Calculated properties

According to DFT-r2SCAN, the Σ3 (112)[1-10] symmetric tilt CSL boundary in CsCl-type IrAl with Al substituted by Ir (antisite on the Al sublattice, 1.3 Å from the boundary plane, areal density 1/0.88 nm⁻²) (remark: not checked against measurements) has an E_seg relative to a substitutional site in bulk IrAl (negative if bound) of -1.69 eV.

According to DFT-r2SCAN, Al substituting for Ir at the metastable form of the coincidence interface of IrAl(110) with O-terminated α-quartz SiO2(0001) (one antisite in an interface area of 1.27 nm², surface-cell ratio 10:6, relative rotation 0°, mismatch accommodated in SiO2 (1.4%, -0.6%)) (remark: not checked against measurements; an idealized interface, with no sites tried inside the SiO2; the partner has distorted; the clean interface may be only metastable; the host has moments that may be an artifact) has an E_seg at the most stable segregation site, relative to a substitutional site in bulk IrAl (negative if bound) of -5.53 eV.